Simulation summary

Formula	Symmetry	Theory	Mixing energy relative to KNa2Au3As2 and KNa2Au3Sb2 in the R-3m structure [meV per atom]
KNa2Au3SbAs	#160	PBEsol+D3	3.149